Simulation summary

At the DFT-HSE06 level, the (100) surface of Ni7GaP2 [I4/mmm] (3.6 Å film) shows a D(E) averaged from about 0.2 eV below to about 0.2 eV above EF of 0.348 states/eV per atom.